ScSbO4 (I4_1md) by HSE06 → calculated smallest direct gap 3.03 eV, calculated fundamental gap including spin–orbit effects 3.04 eV, calculated SOC-corrected minimum direct gap 3.04 eV
AlY4SbS9 (Aea2) by r²SCAN → shortest Al–S distance 2.25 Å, shortest Sb–S distance 2.45 Å, shortest Y–S distance 2.68 Å
Ga2GeO5 (Pnnm) by GW (G0W0@r2SCAN) → calculated smallest direct gap 5.36 eV, quasiparticle weight at the valence band maximum 0.78, Z(CBM) 0.85, calculated fundamental gap including spin–orbit effects 5.36 eV, calculated SOC-corrected minimum direct gap 5.36 eV
Ir3Rh4Mg (C2/m), iridium-193 Mössbauer spectra by r²SCAN → site-averaged isomer shift δIS (rel. to Ir metal) 0.54 mm/s
ScHfIrAu (P4mm) by r²SCAN → Fermi-level density of states g(EF) in the presence of SOC 0.76 per eV per atom
Sc2Sb (I4/mmm) by r²SCAN → bare intraband plasma frequency ħω_p 2.89 eV, minimum unscreened ħω_p over polarizations 2.41 eV, lowest plasmon excitation energy 15.20 eV, fraction of incident sunlight absorbed by an opaque specimen 57 %, visible transmittance T_vis at a film thickness of 10 nm 43 %, width of the energy range where the principal components of Re ε differ in sign 0.00 eV
AuPtPdFe (P4mm) by r²SCAN → real permittivity ε′ at 633 nm -6.5, ε2 at 633 nm 25
BaGa2O4 (barium gallate) (P6_3) by r²SCAN → effective mass of electrons in the (001) plane 0.38 m0, me* along c 0.42 m0